Computed values

Crystal  Symmetry  System  Functional  Vacuum work function [eV]
CoHf$_{2}$(332)  I4/mcm, no. 140  -  r2SCAN  3.9
Al$_{2}$Fe$_{8}$Ge(10$\bar{1}$)  C2/m, no. 12  -  r2SCAN  4.2
SnGa$_{3}$Sr$_{2}$(011)  Fmmm, no. 69  -  r2SCAN  3.1
LaBa$_{3}$O$_{4}$(01$\bar{1}$8)  R$\bar{3}$m, no. 166  -  r2SCAN+rVV10  2.5
Ga$_{3}$Ta$_{5}$(411)  I4/mcm, no. 140  -  r2SCAN  4.3
Ga2Sb2Te5  P-3m1  (0001) surface  r2SCAN+rVV10  5.0
Mo3Ir  Pm-3n  (321) surface  r2SCAN  4.3
Sc4Te3  I-43d  (110) surface  r2SCAN  2.8
GaZnPa(11$\bar{2}$4)  P6$_{3}$/mmc, no. 194  -  r2SCAN  3.6
CoTc$_{8}$(211)  I4/mmm, no. 139  -  r2SCAN  4.4
V6CoNi  Pm-3  (201) surface, no spin  r2SCAN  4.2
W$_{3}$Ta(211)  Fm$\bar{3}$m, no. 225  -  r2SCAN  4.2
SrCe2N3  P63/mmc  (0001) surface  r2SCAN  2.9
LaInO  P4/nmm  (102) surface  r2SCAN+rVV10  2.9
Sc3SnB  Pm-3m  (310) surface  r2SCAN  3.3
CuTbAsH(102)  P4/nmm, no. 129  -  r2SCAN  3.5
Sr2Au6Ge3  P-62m  (10-11) surface  r2SCAN  3.7
CePd5Ag2  I4/mmm  (114) surface  r2SCAN+rVV10  4.2
CuAl2-type NiTa$_{2}$(001)  -  no spin  r2SCAN  4.3
CaLa2Sb2  I4/mmm  (114) surface  r2SCAN+rVV10  3.2
Sn$_{2}$Tl$_{2}$Rb(103)  I4/mmm, no. 139  -  r2SCAN+rVV10  3.7
Co$_{5}$CrTi$_{6}$(132)  Cmmm, no. 65  -  r2SCAN  4.3
Au$_{2}$Y$_{5}$Si$_{2}$(201)  Cmce, no. 64  -  r2SCAN  3.4
anti-ThCr2Si2-type BiLa$_{2}$O$_{2}$(103)  -  -  r2SCAN  2.8